First-principles data

Q: What does HSE06 give for the N-Cl pair (N(O)–Cl(O)) in monoclinic gallium(III) oxide (charge +1, spin 1/2, on the O site with 3 Ga at a mean 1.91 Å and the O site with 3 Ga at a mean 1.87 Å, about C1 symmetry, nucleus: Cl with 3 Ga at 2.28 to 2.41 Å, part of the defect, 3.15 Å from the atom with the most spin) (remark: the isotropic part lacks core polarization; in a test radical the isotropic part was over 25% off the all-electron value)?
A: The ³⁵Cl principal hyperfine coupling constant of smallest magnitude is -1.35 MHz, the ³⁵Cl principal hyperfine coupling constant of intermediate magnitude is -1.41 MHz and the ³⁵Cl principal hyperfine coupling constant of largest magnitude is 2.67 MHz.

Task: estimate the HSE06 result for the Cl-C pair (Cl(C)–C(Si)) in 4H-silicon carbide (P63mc) (4H polytype, charge +2, spin 1/2, on the hexagonal site of Si and the quasi-cubic site of C, about Cs symmetry, nucleus: Cl with 3 Si at 2.22 to 2.27 Å and 1 C at 2.53 Å, part of the defect, 2.53 Å from the atom with the most spin) (remark: the isotropic part lacks core polarization; in a test radical the isotropic part was over 25% off the all-electron value).
Answer: ³⁵Cl principal hyperfine coupling constant of smallest magnitude 56.0 MHz, ³⁵Cl principal hyperfine coupling constant of intermediate magnitude 56.1 MHz and ³⁵Cl principal hyperfine coupling constant of largest magnitude 60.3 MHz